Calculated properties

crystal	space group	method	V/N [Å3/atom]
monoclinic MnFe$_2$TcO$_6$	Pc, No. 7	r²SCAN+U	11
Mn2O6RuSc	R3	r²SCAN+U	11